## AlBr3(ads) → AlBr2(ads) + Br(ads) on the W(110) surface
optB88-vdW//rev-vdW-DF2 results
remark: the same calculation in rev-vdW-DF2 missed its lab check
transition-state energy referenced to the vapor-phase reactant: -2.69 eV

## Mg-Si co-doped wurtzite GaN with 4.17% Mg and 4.17% Si on the cation sites, stress-free, one quasi-random Ga44Mg2Si2N48 cell
r2SCAN+rVV10 results
mean Z* of N normal to the c axis: -2.62 e
mean Born dynamical charge of N along [0001] or [001] (c axis): -2.75 e

## O monovacancy with additional H and F near the interface of amorphous InGaZnO4 capped with amorphous SiO2 (model 2), 0.5 Å into the amorphous InGaZnO4 from interface 1
HSE06 results
remark: one site in one model; shallow levels aren't counted; includes a wider rearrangement of the stack
q for E_VBM ≤ EF ≤ E_CBM in a-InGaZnO4: 2 e

## amorphous 5:1:6 indium-gallium-zinc oxide, O atom (bonded to 3 In and 1 Ga; to 2 In and 1 Ga without the defect; 3.19 Å from the defect) at an O vacancy (charge +2; the missing O was bonded to 1 In, 1 Ga and 1 Zn; nearest metals Zn at 2.4 Å, Ga at 2.7 Å, In at 2.8 Å, Zn at 3.2 Å and Zn at 3.3 Å)
r2SCAN results
remark: such values missed their lab check; a learned potential made the glass
¹⁷O quadrupole coupling C_Q (eQV_zz/h): 4.38 MHz
asymmetry parameter η of the electric field gradient tensor: 0.56

## H + Lu system (two neutral atoms in free space), lowest electronic state found, relative to the separate atoms
scalar-relativistic LDA results
remark: not checked against measurements
potential energy of interaction with the atoms 0.7 Å apart: 40.34 eV
potential energy of interaction with the atoms 0.8 Å apart: 24.04 eV
potential energy of interaction with the atoms 0.9 Å apart: 14.36 eV
potential energy of interaction with the atoms 1 Å apart: 8.284 eV
potential energy of interaction with the atoms 1.1 Å apart: 4.280 eV
potential energy of interaction with the atoms 1.2 Å apart: 1.565 eV

## TiN (100), bare, reaction [C2H6N]* + Ru(chd)(CO)3 → [C2H6N]Ru(chd)(CO)2* + CO (Ru(chd)(CO)3 = tricarbonyl(1,3-cyclohexadiene)ruthenium) at a full inhibitor layer of bis(dimethylamino)dimethylsilane (bound by SiMe2(NMe2)2 → SiC4H12N* + C2H6N*; 1.1 per nm²), 1.78 nm² cell, gas at 10 Pa
transition-state theory on r2SCAN+rVV10 results
remark: not checked against measurements; a spectator ligand has slipped on or left its metal; from a constrained structure, not a true saddle; its electronic state is in doubt; the true top may be higher; with estimated vibrations
Arrhenius activation energy at 250 °C, relative to the adsorbed state: 2.47 eV
log10 of the attempt frequency for reaction from the adsorbed state in s⁻¹ at 250 °C: 13.1
common logarithm of the forward reaction rate coefficient (per second, from the adsorbed state) at 250 °C: -10.7
common logarithm of the rate coefficient for the reverse process (per second) at 250 °C: 2.8
decadic logarithm of the reaction probability per incident molecule at 250 °C: -20.9

## rutile MgF2 (P4_2/mnm), P replacing F (PF)
DD-RSH-CAM results
remark: a charge may not be stable; the host's gap may be too wide
trap level Et − Ev (2+/+): 8.28 eV
trap depth Ec − Et (2+/+): 5.92 eV
trap level Et − Ev (+/0): 8.49 eV
trap depth Ec − Et (+/0): 5.72 eV

## molecular O2 at an interstitial site in a-In-Ga-O (In:Ga atomic ratio 1:1), at a site beside a void where it rests at charge 0 as a triplet O2 molecule, with O bonded to no metal, and O bonded to no metal
HISS results
remark: a learned potential made the glass; not checked against measurements, and a related check on crystals missed; one site in one model
defect correlation energy U_eff: 0.23 eV

## gas-phase reaction SiF3(NHEt) → SiF3 + NHEt
PBE0-D3(BJ) results
remark: not checked against measurements
bond strength as the dissociation enthalpy at T = 298 K: 448.5 kJ/mol
reaction entropy change at 298 K, 1 bar: 171 J/(mol K)

## AlN(0001) surface terminated by NH2 on three quarters of the top Al and by NH3 on the remaining quarter, reaction N-H* + Ru(C6H6)(chd) → N-Ru(C6H6)(chd·H)* (Ru(C6H6)(chd) = (benzene)(1,3-cyclohexadiene)ruthenium), 1.00 nm² cell
r2SCAN+rVV10 results
remark: this method missed its lab check on barriers; a lower path may exist; the polar slab has an unscreened field
energy barrier with respect to the adsorbed state: 2.37 eV
transition-state energy referenced to the reactants at infinite separation: 1.75 eV

## wurtzite-structure BeO with 8.33% of its cation sites occupied by Zn, stress-free, one quasi-random Be44Zn4O48 cell
r2SCAN+rVV10 results
mass per unit volume: 3.433 g/cm³
ω_eff,⊥ of the polar phonons (⊥ c): 689 1/cm
ω_eff,∥ of the polar phonons (∥ c): 651 1/cm

## amorphous ternary oxide containing gallium and zinc in a mole ratio of 2 to 1, Zn atom (bonded to 5 O; 3.19 Å from the defect) at an O vacancy (charge 0; the missing O was bonded to 3 Ga; nearest metals Ga at 1.4 Å, Ga at 1.6 Å, Ga at 2.3 Å, Zn at 3.2 Å and Ga at 3.3 Å)
HSE06 on r2SCAN geometries results
remark: such values missed their lab check; a learned potential made the glass
⁶⁷Zn C_Q: -21.9 MHz

## NH(ads) + O(ads) → OH(ads) + N(ads) on Al/Co-terminated CoAl(110)
RPBE//rev-vdW-DF2 results
energy barrier measured from the isolated adsorbed reactants: 1.41 eV

## SiBrCl3 adsorbed on Si-terminated tetragonal WSi2(112)
r2SCAN+rVV10//rev-vdW-DF2 results
remark: the same calculation in rev-vdW-DF2 missed its lab check
E_ads (negative if bound): -0.46 eV
formation energy referenced to gas-phase HCl, SiH4, HBr and H2: -3.73 eV

## amorphous InGaZnO4 generated with a cooling rate of 270 K/ps, O atom (bonded to 1 In, 1 Ga and 2 Zn; 2.92 Å from the defect) at an O vacancy (charge 0; the missing O was bonded to 2 Ga and 1 Zn; nearest metals Zn at 1.6 Å, Ga at 1.8 Å, Ga at 1.8 Å, Zn at 3.2 Å and In at 3.4 Å)
r2SCAN results
remark: not checked against measurements; a learned potential made the glass; with the core hole its sign may differ
O 1s binding energy shift without final-state effects, relative to the O average in the defect-free film: 0.37 eV
initial-state oxygen 1s core-electron binding energy minus that of the same atom without the defect: 0.11 eV

## cubic rocksalt (B1) AlN with magnesium and silicon substituting 25% and 25% of the cations, respectively, stress-free, one quasi-random Al24Mg12Si12N48 cell
PBEsol results
remark: the same calculation in r2SCAN+rVV10 missed its lab check
relative energy with respect to the wurtzite phase: 238.4 meV per formula unit